{"compound": "RuI3", "space_group": "Pmmn", "method": "rev-vdW-DF2", "ΔE(P63/mcm − this structure) [eV/atom]": 0.008, "ΔE(P3112 − this structure) [eV/atom]": 0.002}
{"compound": "tetragonal Zr5Al3", "space_group": "I4/mcm", "method": "rev-vdW-DF2", "ΔE(P63/mcm − this structure) [eV/atom]": 0.021}